Compound & Space group & System & Method & Remark & Result \\
\hline
rutile TiO2 & P42/mnm & Tc on Ti's site, net spin 0 μB at charge +3 and 1 μB at charge +2 & r2SCAN & depends on the cell's size; the host also self-traps holes; such energies were too low in their lab check & vertical hole photoionization energy of the defect in charge state +3 1.44 eV \\
diamond cubic Si & - & Pt_Si–Se_Si center, total magnetic moment 1 μB for q = +1 and 2 μB for q = 0 & r2SCAN & the spin is unsure; this method missed its lab check & charge-state transition level (+1/0) referenced to the VBM 0.50 eV; charge-state transition level (+1/0) under the CBM 0.27 eV \\
reaction Rh(CH2CHCH2)(CO)2* → Rh(CO)2* + CH2CHCH2* on Si-terminated MnP-type RhSi(011) (axes b < a < c) precovered with 7.6 Cl per nm² & - & periodic surface cell of 1.58 square nanometres & rev-vdW-DF2 & this method missed its lab check on clean surfaces' barriers; the barrier may be too high, as the path starts above the reactants' lowest state; the layer rearranges into a higher form than its reference, and a lower one may exist & transition-state energy relative to the gas-phase reactant -0.58 eV; transition-state destabilisation relative to the clean surface, both energies referenced to the gas (positive = less stable) 2.09 eV \\
hexagonal tantalum silicide TaSi2 & P6222 & Rh diffusion via vacancies, Ta-site species + V_Ta pair, chemical-potential range cut off by elemental precipitation or spontaneous vacancies, stability against other compounds not imposed & PBEsol on r²SCAN geometries & the same calculation in r2SCAN missed its lab check; an upper bound; a lower path may be missing; diffusion in real samples may be far faster & diffusion activation energy at the equilibrium vacancy concentration under Ta-rich conditions 8.56 eV; diffusion activation energy at the equilibrium vacancy concentration under Si-rich conditions 6.81 eV \\